First-principles data

crystal & space group & case & theory & remark & result \\
\hline
Fe2Pd9Bi & I4/mmm & at 5 GPa & GGA-PBEsol & not the ground state & density of states within about 0.4 eV of the Fermi level 0.891 states/eV per atom; spin polarisation near the Fermi level -46.17 %; largest spin moment on one atom 3.360 μB \\
Sb10Te3 & R-3m & - & rev-vdW-DF2 & - & density of states within about 0.4 eV of the Fermi level 0.203 states/eV per atom \\
LaPdSb2 & P4/nmm & - & PBEsol+SOC & - & density of states within about 0.4 eV of the Fermi level 0.603 states/eV per atom \\
BaHg$_{2}$ & C2/c & at the lattice parameters of BaZn$_{2}$ & r2SCAN meta-GGA & - & density of states within about 0.4 eV of the Fermi level 0.552 states/eV per atom \\
Hf$_{4}$TeS & Amm2 & - & r2SCAN meta-GGA & - & density of states within about 0.4 eV of the Fermi level 0.420 states/eV per atom; energy relative to the P-6m2 order with 0% unlike pairs 38.07 meV/atom \\
Sr$_{2}$Cu$_{2}$O$_{5}$ & Pbam & under uniaxial strain of -3% in the [001] direction, other dimensions fixed & r2SCAN meta-GGA & - & density of states within about 0.4 eV of the Fermi level 0.325 states/eV per atom; uniaxial stress, positive in tension -7.968 GPa \\
FePt$_{4}$Pd & P4/mmm & ↑↑ spin arrangement & DFT-LDA & - & density of states within about 0.4 eV of the Fermi level 1.261 states/eV per atom; spin polarisation near the Fermi level 4.64 %; largest spin moment on one atom 2.660 μB \\
Zn$_{2}$SbMn$_{3}$O$_{8}$ & R-3m & - & r2SCAN meta-GGA & not the ground state & density of states within about 0.4 eV of the Fermi level 0.220 states/eV per atom; spin polarisation near the Fermi level 97.96 %; shear modulus (Hill average) 59.00 GPa; Young's modulus (Hill average) 157.4 GPa; elastic constant C11 236.8 GPa; elastic constant C12 122.1 GPa \\
HfZrTi$_{2}$As$_{2}$ & Cmmm & - & vdW-DF-cx & - & density of states within about 0.4 eV of the Fermi level 0.599 states/eV per atom \\
NbMo3S8 & Imm2 & - & rVV10 & - & density of states within about 0.4 eV of the Fermi level 0.307 states/eV per atom \\
VW$_{4}$S$_{9}$Te & R3m & - & rev-vdW-DF2 & - & density of states within about 0.4 eV of the Fermi level 0.174 states/eV per atom; spin polarisation near the Fermi level -17.77 %; largest spin moment on one atom 0.694 μB \\
IrS2 & Pa-3 & - & LDA (VWN) & - & density of states within about 0.4 eV of the Fermi level 0.687 states/eV per atom \\
Y$_{3}$Cu$_{4}$Ge$_{4}$ & Immm & +3% [001] uniaxial strain & r2SCAN meta-GGA & doubtful: the average over energy may be far from the value at the Fermi level itself, and can even change the other way & density of states within about 0.4 eV of the Fermi level 0.208 states/eV per atom \\
Y$_{3}$Sc$_{3}$AsS$_{5}$ & Cm & - & rVV10 & - & density of states within about 0.4 eV of the Fermi level 0.481 states/eV per atom \\
Ca$_{8}$Pd$_{6}$CuAg & Fmm2 & (100) plane strained biaxially by -3% & GGA-PBEsol & - & density of states within about 0.4 eV of the Fermi level 0.395 states/eV per atom; energy relative to the unstrained cell 11.44 meV/atom; mean in-plane stress, positive in tension -2.576 GPa \\
Hf4SnS8Te2 & P3m1 & - & MVS & - & density of states within about 0.4 eV of the Fermi level 0.251 states/eV per atom \\